Simulation summary

crystal  symmetry  theory  atomic volume [Å^3/atom]
rhombohedral ordered In0.8Al0.2As0.8Sb0.2  R3m, rhombohedral  rev-vdW-DF2  29.7